Simulation summary

- fluorite-type tin dioxide, fixed ZrO<sub>2</sub> cell: r2SCAN directionally averaged hole effective mass (harmonic mean) 1.046 mₑ, Voigt–Reuss–Hill shear modulus 61.64 GPa, VRH-averaged elastic modulus E 168.9 GPa, C<sub>11</sub> 532.6 GPa, C<sub>12</sub> 58.44 GPa [expt.: unstrained SnO2 (P42/mnm): shear modulus 101.7 GPa, Young's modulus 263 GPa (298 K)]